Simulation summary

formula  symmetry  system  theory  remark  electronic density of states near the Fermi level (within about 0.4 eV) [states/eV per atom]
ZrNbC2  R-3m  -  RPBE  -  0.307
PtNi3Si8  P4/mmm  Pd substituting for Ni (site 1 of 2), 1 in 6  GGA-PBEsol  -  0.305
MoNiP  P-62m  Pt_Ni, 1 in every 9 substituted  GGA-PBEsol  -  0.646
WReO6  P4/mmm  Nb_Re, 1 in every 4 substituted  GGA-PBEsol  doubtful  0.128